First-principles data

W₂MoS₆ in Cm, +1.2% biaxial strain in the (001) plane
functional: r²SCAN+D3(BJ)
atomic volume: 18.3 A^3/atom

Li₂AgBiF₆ in R3
functional: PBEsol
lowest zone-centre optic mode frequency (negative when imaginary): 68.27 cm-1
mean high-frequency relative permittivity: 3.093
zero-frequency electronic refractive index (directional average): 1.759
birefringence n∥ − n⊥ relative to the optic axis: -0.032

Ni₅SbTe₂ in I4/mmm
functional: rVV10
average DOS within approximately ±0.2 eV of the Fermi level: 0.773 states/eV per atom
VRH shear modulus G: 25.95 GPa
Young's modulus E in the Hill approximation: 66.41 GPa
elastic stiffness coefficient c11: 108.7 GPa
elastic stiffness coefficient c12: 15.73 GPa
elastic stiffness coefficient c13: 35.13 GPa

Y₄RuNi₃ in P4/mmm
functional: r²SCAN+rVV10
formation energy from the elements: -0.35 eV atom⁻¹

In2AlGaSe4 in C2, on the lattice of In2AlGaS4
functional: r2SCAN
remark: doubtful: the gap is so narrow that the bands may be crossed or inverted
calculated min. direct gap: 0.528 eV

ordered Cs₀.₅Rb₀.₅LiZnO₂ in C222, -1% uniaxial strain along [001]
functional: optB88-vdW+U
calculated bandgap energy: 2.81 eV

Cs₂Rb₂AuBr₃ in Cmmm
functional: PBEsol
mean high-frequency relative permittivity: 2.903
zero-frequency electronic refractive index (directional average): 1.704

NaCl-type MgTe, +1.5% biaxial strain in the (001) plane, other dimensions held
functional: r2SCAN
E(ε) − E(0): 4.304 meV/atom
average of the two in-plane principal stresses (tension taken as positive): 1.683 GPa

PbSiO₄ in P4̄2₁m, on the lattice of SnSiO4
functional: DD-PBE0
calculated min. direct gap: 3.029 eV

Fr₂KYI₆ in Fm3̄m, on the lattice of Fr2KYBr6
functional: r2SCAN
nearest-neighbor distance averaged over all atoms: 3.157 angstrom
average nearest-neighbor distance at the 2-coordinate I site: 2.951 angstrom

PdSe2Br6 in P-1, at 2 GPa
functional: M06-2X
calculated bandgap energy: 4.49 eV

Ta₄WTi in P4/mmm
functional: PBEsol
B0: 201 GPa